crystal	case	method	Cu-Si distance (new bond, first product) [angstrom]	BO_Mayer(Cu–Si) of the new bond in product 1	Hirshfeld charge of Cu in the first product [e]	distance between the newly bonded H and O atoms in the second product [angstrom]	H-O Mayer BO (bond formed, product 2)
the gas-phase silylation Cu(hfac)(cod) + SiH4 → Cu(SiH3)(cod) + Hhfac	Hhfac: hexafluoroacetylacetone (enol), cod: 1,5-cyclooctadiene, hfac: hexafluoroacetylacetonate	ωB97X-D3(BJ)	2.28	0.99	0.20	0.99	0.88